Relaxed structures from a DFT study of interstitial In near the interface of amorphous Al2O3 on amorphous InGa3Zn2O8

They can include metastable forms and reference structures, such as a clean host or a free molecule. Learned potentials proposed many of the starting structures, and made any amorphous part.

A periodic cell (Al104Ga60In21O316Zn40, charge +1), relaxed in HSE06:
541
Lattice="11 11 0 -11 11 0 0 0 25.3497" pbc="T T T"
Ga -2.604 3.931 0.223
O 7.856 9.381 0.22
O -3.111 9.302 0.263
Ga -2.647 15.037 0.321
O 0.218 20.923 0.29
In 2.532 3.916 0.385
O 0.363 9.883 0.375
In 2.53 14.88 0.411
O 5.587 7.206 0.654
Zn -3.467 11.208 0.677
Zn 7.467 11.322 0.682
Zn -7.49 11.723 0.72
Zn 3.641 11.68 0.695
O -5.135 7.084 0.949
Ga -5.439 16.247 0.914
Ga 3.477 7.326 0.965
Ga -1.371 9.085 0.955
Ga 5.552 16.185 0.969
Ga -1.451 20.115 0.986
O -2.017 5.482 1.145
O 3.713 5.457 1.093
O 3.673 16.471 1.114
Ga 3.214 18.281 1.072
In 0.002 6.187 1.231
O 1.557 7.679 1.181
O -5.167 14.192 1.17
O 5.768 14.176 1.201
O -2.1 16.584 1.168
O 1.396 18.76 1.241
In -0.07 17.195 1.262
O -1.995 2.852 1.598
O -2.021 13.913 1.644
Zn -0.049 2.895 1.68
O -7.756 10.122 1.73
O -8.047 13.346 1.677
O 3.006 13.297 1.695
Zn -0.075 13.896 1.683
O 0.339 0.992 1.754
O 3.313 10.127 1.774
O 0.374 12.034 1.796
Zn -9.615 9.836 1.907
Zn 1.504 9.58 1.96
O -1.993 10.526 2.154
O 8.95 10.576 2.152
O -4.705 11.33 2.182
O 6.241 11.358 2.197
O 0.781 4.493 2.336
O -1.097 7.784 2.337
O 0.72 15.508 2.356
O -1.146 18.822 2.361
Ga -4.918 13.081 2.584
Ga 6.012 13.105 2.633
O -7.085 7.815 2.709
O 3.946 7.811 2.741
O -4.989 16.53 2.75
O -5.023 5.402 2.83
Zn -2.662 6.405 2.774
Zn -2.706 17.449 2.838
Ga -5.367 7.228 3.131
O 7.226 8.041 3.065
O -3.718 7.961 3.237
Ga -0.692 11.369 3.155
Ga 10.251 11.415 3.158
Zn -2.322 3.65 3.281
Ga 5.616 7.296 3.317
Ga -7.159 9.884 3.433
Zn -2.308 14.665 3.351
Ga 3.879 9.914 3.484
In -3.709 9.982 3.477
In 7.277 10.039 3.478
Ga 2.809 13.016 3.469
Ga -8.159 13.05 3.461
O 0.393 9.826 3.613
O 0.346 20.88 3.611
O -6.325 13.544 3.818
O 0.974 6.74 3.898
O -3.72 13.427 3.943
O 7.273 13.425 3.937
O 4.639 13.523 3.893
Zn -6.202 15.576 3.867
O 0.985 17.752 3.905
Ga -0.281 8.07 3.977
Zn 4.76 15.559 3.975
Ga -0.252 19.1 3.966
Ga 1.283 4.838 4.075
O -8.138 11.378 4.103
Ga 1.248 15.838 4.09
O 2.874 11.365 4.169
O -1.008 1.873 4.29
O -2.289 5.217 4.306
Zn 2.829 7.143 4.281
O -1 12.83 4.291
O -2.307 16.254 4.334
Zn 2.861 18.13 4.332
O -5.592 9.797 4.372
O 5.436 9.784 4.424
O 1.77 2.975 4.577
O 3.135 5.217 4.647
O 1.728 13.954 4.572
O 3.079 16.184 4.697
O -2.367 10.661 4.948
O 8.631 10.691 4.947
O -5.948 7.205 5.035
O -8.055 8.947 4.979
O 2.987 8.915 5.015
O 5.17 7.224 5.14
Zn 1.62 10.32 5.131
Zn -9.393 10.374 5.107
Ga -2.691 12.5 5.218
Ga 8.295 12.528 5.226
Ga -5.509 13.449 5.529
O -0.946 8.017 5.649
Ga 5.459 13.431 5.594
O -5.086 15.253 5.588
O -0.964 19.024 5.624
O 5.895 15.23 5.668
O 0.542 4.719 5.817
O 0.511 15.699 5.825
Zn -0.323 2.958 5.873
Ga -6.383 8.846 5.904
Zn -0.293 13.905 5.86
Ga 4.639 8.848 5.974
O -4.355 12.152 6.108
In -3.203 4.988 6.192
O 6.647 12.159 6.154
In -3.199 15.98 6.228
Zn 4.811 5.841 6.372
Zn 4.809 16.913 6.391
O -2.255 2.864 6.502
In 2.444 3.859 6.507
O -2.25 13.852 6.497
In 2.44 14.87 6.507
Zn -0.237 6.34 6.607
Zn -0.257 17.34 6.584
In -1.89 9.56 6.694
In 9.095 9.558 6.685
O 0.632 10.296 6.726
O -6.95 13.432 6.702
O 0.595 21.311 6.693
O 4.012 13.416 6.751
O -6.47 10.429 6.957
O 4.537 10.438 7.005
O -3.908 9.169 7.218
O 7.077 9.155 7.214
Ga -4.706 10.806 7.35
O 0.946 2.502 7.443
Ga 6.309 10.805 7.409
O 0.96 13.483 7.448
O 1.344 18.064 7.441
O -1.812 5.721 7.454
O 1.34 7.055 7.519
O -1.809 16.728 7.474
O -4.683 6.025 7.614
O -4.685 16.987 7.622
O 3.647 5.071 7.709
O -6.771 8.028 7.714
Zn -9.521 11.64 7.735
O 3.651 16.084 7.719
Ga 0.866 19.755 7.746
O 4.24 8.038 7.76
Ga 0.885 8.757 7.801
Zn 1.528 11.629 7.752
O 8.817 11.243 8.072
O -2.131 11.257 8.069
O -0.877 8.837 8.43
Ga -6.575 12.899 8.412
O -0.883 19.819 8.421
Ga 4.423 12.908 8.461
In -2.969 13.206 8.467
In 8.004 13.216 8.458
Ga -7.147 9.756 8.615
Zn 2.926 6.698 8.672
In -4.829 7.816 8.746
Ga 3.87 9.763 8.671
O -4.891 12.149 8.673
O 6.102 12.158 8.719
Zn 2.869 17.694 8.673
In 6.184 7.797 8.761
O -7.877 11.718 8.845
O -8.951 9.462 8.917
O 3.136 11.715 8.9
Ga -5.559 15.807 8.909
Ga 5.414 15.825 8.887
O -3.908 3.992 9.037
O 2.065 9.46 8.978
O -3.879 14.977 9.064
Ga 0.356 2.763 9.217
Zn -2.232 5.126 9.215
Ga 0.366 13.732 9.21
Zn -2.238 16.15 9.239
O -1.378 3.215 9.495
O -1.352 14.223 9.527
O -5.542 9.677 9.605
O 5.492 9.68 9.626
O -6.517 14.273 9.624
O 0.236 0.885 9.672
O 0.256 11.87 9.703
O 4.464 14.294 9.651
O 1.624 3.966 9.812
Ga -1.504 7.882 9.845
Ga -1.412 10.956 9.779
Ga 9.569 10.958 9.767
O -6.147 6.298 9.913
O 4.866 6.282 9.908
O -3.21 7.256 9.917
O 1.59 14.934 9.87
O -3.196 18.249 9.919
Ga -1.484 18.881 9.866
O -0.867 6.246 10.301
Zn -9.105 11.03 10.314
Zn 1.923 11.033 10.372
O -0.896 17.229 10.351
Zn -4.725 11.237 10.522
O -2.799 12.022 10.535
Zn 6.262 11.241 10.584
O 8.194 12.011 10.554
O 2.143 17.864 10.634
O 2.278 6.903 10.706
Ga 3.086 3.338 10.807
Ga 3.072 14.328 10.841
O -1.228 9.448 10.924
O -1.215 20.469 10.916
In 0.794 5.44 11.14
In 0.728 16.366 11.22
O -8.06 9.81 11.326
O 3.002 9.835 11.388
O -8.582 12.759 11.502
In -1.884 2.616 11.619
O 2.416 12.753 11.56
In -1.864 13.658 11.614
Zn -3.236 6.293 11.688
Ga 4.333 6.408 11.688
Zn -3.232 17.334 11.734
Ga 4.378 17.369 11.694
Ga 2.164 19.28 11.844
O -0.037 3.573 11.928
O 3.564 4.66 12.016
Ga 2.241 8.319 11.957
O -5.739 12.037 11.991
O 3.538 15.666 12.038
O -2.805 4.468 12.114
O 5.283 12.073 12.055
O -0.024 14.513 12.117
O -2.8 15.489 12.165
O 5.997 6.965 12.326
O -4.977 6.93 12.355
Zn -7.376 11.177 12.486
Zn 3.641 11.21 12.583
Ga -1.138 8.979 12.729
O -0.765 12.04 12.727
Ga -1.18 20.079 12.75
O -0.722 1.16 12.787
Ga 1.065 1.57 12.794
Ga 1.017 12.541 12.817
O -2.532 7.796 12.893
O 3.475 18.485 12.927
O -2.579 18.892 12.894
O 0.599 19.299 12.928
O 3.487 7.463 13.044
O 0.628 8.286 12.965
O 0.662 5.632 13.253
Ga -4.906 12.918 13.314
O 0.639 16.612 13.309
Ga 6.169 12.917 13.382
Ga -4.27 8.244 13.476
Ga 6.656 8.281 13.478
O -9.068 11.078 13.498
O 1.914 11.062 13.547
O -3.059 13.04 13.454
Al 0.048 4.058 13.645
O 8.013 13.146 13.586
O -4.375 10.055 13.718
O 6.522 10.081 13.744
O -4.997 14.702 13.716
O 5.997 14.726 13.663
Al -3.17 4.118 13.808
Zn 4.144 4.275 13.769
Al -3.177 15.128 13.849
Zn 4.122 15.183 13.774
Al 0.116 15.046 13.912
O 1.273 2.868 14.043
Ga -1.864 11.749 14.211
O 1.226 13.707 14.152
Al 0.711 18.055 14.239
Al 0.736 7.023 14.259
O -1.332 9.956 14.279
O 9.722 10.08 14.287
Ga 9.423 12.005 14.526
O -1.451 4.048 14.563
Al -7.251 7.529 14.72
O -1.513 14.856 14.653
O -3.485 5.641 14.759
O -3.471 16.646 14.779
Al 3.777 7.513 14.883
O -5.216 7.653 15.041
O -5.531 12.372 15.017
O 4.218 16.764 15.021
O 4.269 5.726 15.107
O 5.783 7.668 15.062
O -7.634 9.312 15.064
O 3.324 9.323 15.123
Al -9.012 10.489 15.127
O 5.517 12.418 15.089
Al 1.989 10.529 15.202
Al -4.566 10.877 15.234
O 2.114 17.88 15.244
O -0.71 18.324 15.192
O 2.108 6.774 15.274
O -0.672 7.287 15.257
Al 6.464 10.896 15.275
O 3.284 3.457 15.455
O 3.329 14.486 15.495
Al -5.095 5.819 15.599
Al -2.238 6.522 15.742
Al -5.035 16.782 15.707
Al -1.043 20.03 15.707
Al 1.439 2.533 15.816
Al -1.036 8.998 15.78
O -2.937 11.436 15.783
O 0.9 15.4 15.846
Al -2.261 17.552 15.772
O -0.455 1.928 15.852
Al 2.573 5.132 15.902
O 8.08 11.391 15.856
Al 1.5 13.589 15.914
Al 2.562 16.205 15.868
O -8.74 11.972 16.012
O 0.637 20.684 16.034
O 0.861 4.295 16.109
O -2.692 8.275 16.075
O 0.603 9.732 16.076
O 2.323 12.012 16.095
Al -6.234 13.699 16.087
O -2.669 19.328 16.083
Al 4.825 13.744 16.158
Al -1.101 3.605 16.37
O -0.298 13.031 16.367
O -5.235 9.852 16.456
O 5.724 9.879 16.483
Al -1.212 14.637 16.471
O -5.17 15.095 16.533
O 5.874 15.169 16.468
Al -4.407 8.249 16.697
Al 6.628 8.327 16.675
Al -6.897 9.391 16.679
Al 4.068 9.403 16.745
O -2.816 2.882 16.918
O -1.937 5.2 16.903
O -1.797 16.329 16.926
O 4.084 7.687 17.004
O -4.196 6.422 17.114
O -6.745 7.716 17.09
O -2.859 13.871 17.14
O -4.227 17.553 17.117
Al -3.588 4.419 17.336
Al -2.896 12.146 17.423
Al 8.085 12.219 17.437
O -6.625 12.848 17.532
O 2.7 5.326 17.638
O -8.035 10.232 17.598
O 2.686 16.396 17.624
O 2.915 10.23 17.663
O 4.428 12.976 17.65
O 1.628 2.555 17.786
Al 1.144 9.667 17.828
O 1.746 13.71 17.834
Al 1.197 20.666 17.755
Al -8.252 12.039 17.878
Al 2.788 12.081 17.934
Al -4.079 14.889 17.915
Al 2.927 7.008 18.149
O -0.607 3.484 18.216
Al 1.246 4.366 18.244
O 1.475 7.983 18.21
Al 0.049 12.852 18.235
Al 3.074 18.036 18.19
O 1.656 19.058 18.244
O -0.674 9.144 18.314
O -4.356 11.617 18.274
O 6.654 11.669 18.311
O -0.516 14.635 18.252
O -0.615 20.081 18.312
O -4.076 8.588 18.418
O 6.956 8.657 18.413
O 9.485 11.799 18.446
Al 1.272 15.465 18.351
Al 0.025 1.828 18.549
O -1.545 11.737 18.466
O 0.204 16.954 18.459
O 0.205 5.764 18.601
O -9.988 11.229 18.599
O 1.009 11.316 18.586
Al -1.396 16.218 18.729
Al -3.747 17.932 18.838
Al -3.659 6.868 18.883
Al -1.441 5.083 18.968
Al -0.156 7.469 18.986
O -3.297 15.997 19.044
Al 0.107 18.581 19.041
O -3.375 4.784 19.052
O -1.925 6.888 19.079
Al -5.801 12.669 19.126
Al 5.253 12.6 19.197
Al -4.498 10.118 19.305
O -5.152 14.371 19.302
Al 6.479 10.136 19.368
Al 9.568 10.268 19.383
Al -1.506 10.23 19.452
O 4.807 9.426 19.64
O -7.501 11.984 19.625
O -2.109 17.991 19.624
O 3.509 12.005 19.665
O 3.477 6.866 19.806
O 5.916 6.513 19.921
O -6.036 9.435 19.893
O 3.554 17.887 19.863
O 1.955 4.28 20.046
O -4.993 6.419 19.955
O 6.059 13.948 20.128
O 1.881 15.432 20.13
O 8.056 10.157 20.23
O 0.454 13.026 20.203
O 0.568 1.913 20.257
O -3.041 10.035 20.321
In -2.02 13.655 20.4
Al -4.952 15.818 20.442
Al -9.906 11.173 20.488
Al 1 11.258 20.473
Al 6.259 15.725 20.485
O -0.981 15.921 20.529
Al 4.956 7.906 20.605
O 2.132 9.838 20.598
O 5.827 11.505 20.603
O -5.197 11.794 20.58
O -1.124 4.74 20.697
O 0.272 7.529 20.709
Al -5.938 7.809 20.728
O -8.742 9.794 20.657
Al 3.827 10.528 20.657
Al -7.11 10.589 20.703
O 0.503 18.477 20.721
Al 2.987 5.522 20.809
O -0.444 21.346 20.803
O -0.534 10.445 20.858
Al 3.061 16.57 20.895
Al -2.255 16.962 21.124
Al 1.407 3.065 21.222
Al 1.375 14.099 21.235
O 4.449 4.577 21.358
O 4.477 15.647 21.398
Al 1.793 8.22 21.543
O 6.39 8.553 21.547
Al 6.663 12.848 21.479
Al 0.144 5.852 21.558
Al 0.317 16.806 21.609
Al 1.92 19.214 21.635
O -4.533 8.151 21.772
O -3.744 16.227 21.808
O 3.67 8.302 21.871
Al 7.665 9.648 21.872
O -3.731 4.916 22.011
O 1.9 6.295 21.953
O -7.245 8.182 22.005
Al -3.386 9.391 21.976
Al -4.278 12.269 21.985
O 8.336 13.383 21.964
Al -2.051 4.24 22.141
O 2.004 17.279 22.114
O -2.578 12.607 22.239
O -8.204 13.465 22.235
O 2.762 13.524 22.23
O -9.917 11.467 22.28
O 1.055 11.555 22.269
O 0.54 4.011 22.393
O 0.508 15.077 22.417
O -7.05 10.944 22.52
O 3.994 11.008 22.453
O -1.21 17.396 22.502
Al -0.282 21.257 22.609
O 9.154 9.197 22.738
Al -0.316 10.283 22.668
Al -6.742 14.368 22.657
Al 4.229 14.432 22.667
O -1.11 6.054 22.801
O -1.825 9.101 22.796
O -4.265 10.711 22.84
O 7.167 11.158 22.828
O -5.195 13.519 22.843
O 5.706 13.479 22.839
Al 2.559 11.887 23.031
O 0.909 8.932 23.059
Al -8.463 11.873 23.066
O 0.899 19.894 23.074
O 5.071 6.417 23.363
Al -4.343 16.823 23.406
Al -4.333 5.764 23.453
Al 4.287 7.944 23.457
Al 5.445 10.866 23.499
Al 8.531 12.422 23.463
Al -1.658 7.492 23.584
Al -6.767 7.732 23.609
Al -1.705 18.659 23.583
O -5.951 6.241 23.657
Al -5.776 10.57 23.711
O -1.666 3.761 23.923
O 10.027 11.538 23.881
Al -2.053 12.797 23.864
O -3.353 18.175 24.005
Al 0.096 3.988 24.056
O -3.315 7.073 24.087
O 5.467 9.185 24.087
O -0.815 11.537 24.109
Al 0.124 14.922 24.101
O -1.59 14.515 24.197
O -5.667 8.955 24.363
O -6.869 14.453 24.411
O 4.103 14.465 24.424
O 2.977 8.045 24.626
O 2.231 11.517 24.687
O -8.892 11.559 24.707
O 2.861 18.93 24.691
O -4.274 4.533 24.822
Al 1.159 8.426 24.791
Al -5.23 13.514 24.775
Al 5.787 13.621 24.763
O -4.253 15.647 24.791
Al 1.065 19.424 24.816
O -5.928 11.827 24.919
O 5.214 11.875 24.913
O -3.472 12.795 24.912
O 7.591 12.925 24.872
O 0.986 5.167 24.995
O -0.618 7.734 25.001
Al 6.632 8.238 25.042
O 0.903 16.183 25.023
O -0.686 18.723 24.996
O 0.563 2.622 25.079
O 0.762 13.61 25.111
Al 0.4 0.786 25.226
Al -4.308 8.1 25.159
Al 0.579 11.732 25.334
